Q: What does HSE06 give for In<sub>2</sub>Ni<sub>3</sub>Sn (R32, rhombohedral) (remark: doubtful)?
A: The ΔH<sub>mix</sub> relative to NiSn (P63/mmc) and NiIn (P63/mmc) is -1.590 meV/atom.

Task: estimate the LDA result for Ni2InSn (P-6m2) (remark: doubtful).
Answer: ΔH<sub>mix</sub> relative to NiSn (P63/mmc) and NiIn (P63/mmc) -9.179 meV/atom